Calculated properties

With DFT (PBEsol), we obtain for LuRhH$_{6}$ (R$\bar{3}$m, no. 166) an electron effective mass of 0.49 m_0.
Calculations on NaLiSc$_{2}$S$_{4}$ (P3m1, no. 156) with r2SCAN meta-GGA yield an electron effective mass of 0.87 m_0.
Calculations on AlGaS$_{2}$Se (Cmc2$_{1}$, no. 36) (-0.8% equibiaxial strain in (010)) with mTASK (remark: doubtful) yield an electron effective mass of 0.40 m_0.
With r²SCAN+D3(BJ), we obtain for C$_{3}$H$_{3}$N$_{7}$S$_{3}$ (P$\bar{1}$, no. 2) (under 3 GPa) (remark: doubtful) an electron effective mass of 0.88 m_0.
With HSE06+D3, we obtain for C$_{6}$H$_{3}$F$_{3}$ (C2/c, no. 15) an electron effective mass of 3.10 m_0.
Calculations on Cd3Zn3Se5Te (P3m1) with DFT (PBEsol) yield an electron effective mass of 0.06 m_0.
Calculations on C$_{4}$H$_{6}$N$_{2}$S$_{2}$Sn (Pmmn, no. 59) with r²SCAN+D3(BJ) yield an electron effective mass of 1.26 m_0.
Calculations on CaPb$_{2}$O$_{5}$ (C2/c, no. 15) with PBEsol+D3 yield an electron effective mass of 0.19 m_0.
Calculations on C4H12Cl2PtS2 (P21/c) (at 0.5 GPa) with r²SCAN+D3(BJ) yield an electron effective mass of 1.33 m_0.
With AM05, we obtain for Tl$_{2}$PbMo$_{2}$O$_{8}$ (R$\bar{3}$m, no. 166) (remark: doubtful) an electron effective mass of 1.71 m_0.
With DFT-LDA, we obtain for C$_{7}$H$_{6}$N$_{4}$O (P$\bar{1}$, no. 2) (remark: doubtful) an electron effective mass of 5.56 m_0.
With TPSS, we obtain for ZrMo$_{2}$Se$_{8}$ (P$\bar{3}$m1, no. 164) (remark: doubtful: the gap is so narrow that the bands may be inverted) an electron effective mass of 0.74 m_0.
Calculations on Al$_{8}$C$_{2}$S$_{7}$O (Cm, no. 8) (-1.5% equibiaxial strain in (010)) with DFT (PBEsol) yield an electron effective mass of 0.32 m_0.
Calculations on Rb2ZnGeSe4 (P4/nbm) with r2SCAN meta-GGA yield an electron effective mass of 0.54 m_0.
Calculations on GeO2 (C2/m) (-0.5% uniaxial strain along [001]) with HSE06 hybrid DFT yield an electron effective mass of 0.50 m_0.
Calculations on BePb$_{4}$S$_{3}$Se$_{2}$ (I4/mmm, no. 139) with r2SCAN meta-GGA yield an electron effective mass of 0.43 m_0.